## Zr4C3N (R-3m), V_C (q = 0) (site 2 of 2), 32 atoms/cell
PBE results
mean outward shift of the defect site's first shell of neighbours: 0.074 Å
largest shift of a host atom: 0.074 Å